Computed values

* a C dangling bond (backed by three Si, a C adatom over a second-layer C) with added H near the interface of SiO2 on the polar faces of 4H-SiC (model 2), 0.4 Å into the amorphous SiO2 from interface 1, the Si face, (0001), of 4H-SiC against SiO2: HSE06 (remark: one site in one model; a metastable level; a lower structure may be missing; the defect moves or rebonds away from this site; this method missed its lab check) transition level above valence band of 4H-SiC (+2/+1) 1.51 eV